We ran AM05 on a neutral vacancy on the In sublattice (site 1 of 3) in rhombohedral In3GaO6 (space group R3) (cell size N_atoms = 40) and found that its net spin moment of the cell is 3 μB and its largest spin moment on one atom is 0.437 μB.
When the (100) orthorhombic Hf2Mo2CN surface (space group Cmmm) (10.4 Å thick) is calculated with DFT (PBEsol), the work function is 3.76 eV.
We ran PET-OMAD-S+D3(BJ) (machine-learned potential) on the (11-20) trigonal lithium metaniobate surface (5.2 Å thick) and found that its surface energy is 1.34 J/m2.
When Re substituting for Mo in WMoS3Se (space group P3m1) (1 in 4) is calculated with r²SCAN+rVV10, the substitution energy is 1.94 eV.
We ran PBEsol+D3(BJ) on a neutral N vacancy in GaAl3N4 (space group P-43m) (32-atom cell) and found that its net spin moment of the cell is 0.997 μB and its largest spin moment on one atom is 0.118 μB.
We ran r²SCAN+D3(BJ)-ATM on a neutral Sn interstitial in NbSnS4 (space group P2/m) (24-atom cell, from the pure elements) and found that its defect formation energy is 0.02 eV.
We ran DFT (PBE) on the (111) surface of diamond cubic Si (space group Fd-3m) (15.8 Å film, hydrogen-capped) and found that its electron affinity is 3.84 eV.
When Pd4Au3Ag2In3 (space group Imm2) is calculated with MACE-MPA-0 (machine-learned potential), the lowest optical phonon at the zone centre (negative if imaginary) is 53.53 cm⁻¹.
When 3R-indium(II) selenide (-0.5% biaxial strain in the (0001) plane) is calculated with PBE+D3(BJ), the lattice constant a is 4.018 Å and the lattice constant c is 25.00 Å. Experiment gives unstrained InSe (γ-3R, R3m) a = 4, c = 24.946 Å (single crystal).
When orthorhombic TiCoNi2Al2 (space group Amm2) is calculated with DFT (PBEsol), the lattice constant a is 2.839 Å, the lattice constant b is 4.153 Å, the lattice constant c is 12.29 Å, the density is 6.378 g/cm³, the mean distance to the nearest neighbour is 2.459 Å and the shortest distance between two atoms is 2.399 Å.
When the (001) facet of Ag (metallic silver) (8.0 Å thick) is calculated with r2SCAN meta-GGA (remark: doubtful: it includes the strain energy of another functional's geometry), the surface energy is 0.97 J/m2. When Ag (Fm-3m) is measured, the mean surface energy is 1.14 J/m².
We ran rev-vdW-DF2 on monoclinic Hf2TaNbTe8 (space group C2/m) and found that its volume is 27.9 Å³/atom.
When InB2N3 (space group Cm) is calculated with PET-MAD-S 1.6 (machine-learned potential), the bulk modulus is 145 GPa.
We ran DFT (PBE) on the (100) tetragonal strontium titanium trioxide surface (space group I4/mcm) (5.6 Å thick) and found that its mean distance to the nearest neighbour is 1.978 Å, its distance between the film's outermost nuclei is 4.712 Å and its shortest distance between two atoms is 1.783 Å.
When β-trisilicon tetranitride is calculated with AM05, the theoretical band gap is 4.03 eV. As measured, Si3N4 (amorphous) has a band gap of 5.0 eV (stoichiometric).
We ran RPBE on triclinic Ge2SnSiO8 (space group P1) (remark: doubtful: it includes the strain energy of another functional's geometry) and found that its energy of formation is -1.65 eV/atom.